First-principles data

Mn1 Sb5 Zr10 (C2, No. 5), neutral vacancy on the Sb sublattice (next to 10 Zr), 32-atom cell by DFT (PBEsol) -> density of states N(E) averaged over approximately E_F ± 0.4 eV 0.924 states/eV per atom, spin polarization around the Fermi energy 3.59 %, total magnetic moment per cell 3 Bohr magnetons, maximum local spin moment 2.021 Bohr magnetons
Cl6 Cs1 Li1 Sn1(11-20) surface (P312, No. 149), 6.5 Å film by DFT (PBEsol) -> VBM depth below vacuum 7.34 eV
Ag7 Cu1(110) surface (P4/mmm, No. 123), 10.1 Å film by vdW-DF3-opt2 -> density of states N(E) averaged over approximately E_F ± 0.2 eV 0.274 states/eV per atom
Br6 Cd1 Cs1 Y1(11-20) surface (P312, No. 149), 7.2 Å film by optB88-vdW (remark: doubtful: it includes the strain energy of another functional's geometry) -> γ_surf 0.19 J/m2
Co1 Ga1 Mo1 (F-43m, No. 216) by r2SCAN+rVV10 (remark: doubtful: the gap is so narrow that the bands may be crossed or inverted) -> theoretical E_g^dir 0.143 eV
As1 La2 Pt3 (Fmmm, No. 69), Bi atom occupying an As lattice site, 1 in 6 by DFT (r2SCAN) -> length of lattice vector a 8.076 angstrom, length of lattice vector b 8.912 angstrom, lattice parameter c 15.44 angstrom, average bond length at the dopant site (3 nearest neighbors) 2.703 angstrom, atomic volume change ΔΩ/Ω_0 1.590 %
Ni4 Pt1 Sc5 (P4/mmm, No. 123) by DFT (PBEsol) -> density of states N(E) averaged over approximately E_F ± 0.4 eV 0.661 states/eV per atom
Ga2 Mn3 Zn2 (C2/m, No. 12) by PET-OMat-S (machine-learned potential) -> lowest ω_opt(Γ) (< 0 if imaginary) 100.1 cm^-1
H1 Rb1 S1 (Cmcm, No. 63) by DFT (PBEsol) -> volume per atom 24.8 Å^3/atom
Au3 Hf2(100) surface (P4/nmm, No. 129), 3.5 Å film by hybrid DFT (HSE06) -> density of states N(E) averaged over approximately E_F ± 0.2 eV 0.618 states/eV per atom
C3 Ge4 Si5 (P3m1, No. 156), neutral vacancy on the Si sublattice (site 2 of 5), 48-atom cell, from the pure elements by hybrid DFT (HSE06) (remark: doubtful: it includes the strain energy of another functional's geometry) -> energy of formation 3.48 eV
Bi1 O6 Pb2 Sc1 (R-3, No. 148) by DFT (PBEsol) -> maximum zone-centre vibrational frequency of the computational cell 673.3 cm^-1
Cu3 Ge2 Sc3 Si1 (P-62m, No. 189) by hybrid DFT (HSE06) (remark: doubtful: it includes the strain energy of another functional's geometry) -> formation energy -0.74 eV atom⁻¹
Sc3CuZn3Si2 (P-62m) by DFT (r2SCAN) -> length of lattice vector a 6.439 angstrom, lattice parameter c 4.048 angstrom, D_calc 5.149 g/cm^3, average nearest-neighbor distance 2.580 angstrom, shortest interatomic distance d_min 2.505 angstrom
Pt1 Rh9 Ru2 (P4/mmm, No. 123), neutral vacancy on the Rh sublattice (site 3 of 4), 48-atom cell by DFT (r2SCAN) -> density of states N(E) averaged over approximately E_F ± 0.4 eV 1.213 states/eV per atom
Pt1 Se6 Sn1 V1 (Cm, No. 8), sheet, 1 layer by HSEsol (remark: doubtful: this k-mesh is coarse for a metal) -> VBM depth below vacuum 5.80 eV
F8 Li2 Lu1 Y1 (I-4, No. 82) by DFT (PBEsol) -> polycrystalline transverse sound velocity 2.551 km/s, θ_D from the mean sound velocity 375.8 K
Bi1 Cs1 Li1 Tl1 (R3m, No. 160) by DFT (r2SCAN) -> theoretical largest spacing between adjacent energy levels near the Fermi level 0.612 eV, theoretical energy separation between the highest filled and lowest empty states 0.612 eV
B2 Cr1 W1(110) surface (I41md, No. 109), 6.4 Å film by MS1 -> density of states N(E) averaged over approximately E_F ± 0.4 eV 0.508 states/eV per atom
Ag2SnSiTe4 (Fmm2), neutral Ag-on-Sn antisite, 32-atom cell, from the pure elements by PET-OMat-S (machine-learned potential) -> energy of formation 0.24 eV
Au2Ag (Fddd), In substituting for Ag, 1 in 8 by OFR2 (remark: doubtful: it includes the strain energy of another functional's geometry) -> substitution energy -0.49 eV
Cs2 F6 V1 (Fm-3m, No. 225), Sb atom occupying a vanadium lattice site, 1 in 4 by r2SCAN+rVV10 -> total magnetic moment per cell 4 Bohr magnetons
B4 Nb3 Ti1 (Pmm2, No. 25), C atom occupying a B lattice site (site 4 of 4), 1 in 16 by DFT (r2SCAN) -> density of states N(E) averaged over approximately E_F ± 0.4 eV 0.239 states/eV per atom
Al1 As1 In4 P4(100) surface (I-4m2, No. 119), 4.1 Å film by DFT (PBEsol) -> theoretical bandgap 1.55 eV
Br3 Ni1 Rb1(10-10) surface (P63/mmc, No. 194), 18.8 Å film by WC (remark: not the ground state) -> net magnetization 0.40 μB/atom
Mn3FeCoGe3 (P6322) by DFT (r2SCAN) -> density of states N(E) averaged over approximately E_F ± 0.4 eV 0.537 states/eV per atom, spin polarization around the Fermi energy -42.44 %, maximum local spin moment 3.380 Bohr magnetons
Na4CoO4 (P-1), neutral Na vacancy (site 1 of 4), 36-atom cell by DD-r2SCANH (remark: not the ground state) -> theoretical largest spacing between adjacent energy levels near the Fermi level 2.110 eV, theoretical energy separation between the highest filled and lowest empty states 1.413 eV, total magnetic moment per cell 21 Bohr magnetons, maximum local spin moment 3.299 Bohr magnetons
Ir1 Ni1 Si1 (F-43m, No. 216) by hybrid DFT (HSE06) -> theoretical bandgap 0.00 eV
Fe2 Mg1 Sc3 (P4/mmm, No. 123) by DFT (r2SCAN) -> density of states N(E) averaged over approximately E_F ± 0.2 eV 0.759 states/eV per atom
ordered CoGa0.8Al0.2(110) surface (P4/mmm, No. 123), 8.0 Å film by HSEsol -> density of states N(E) averaged over approximately E_F ± 0.2 eV 0.385 states/eV per atom
Co2 La1 Zn5 (Immm, No. 71) by DFT (r2SCAN) -> density of states N(E) averaged over approximately E_F ± 0.2 eV 0.537 states/eV per atom
Ca1 Cl8 Mg1 Sr2 (Immm, No. 71) by rSCAN -> directionally averaged hole effective mass (harmonic mean) 2.338 mₑ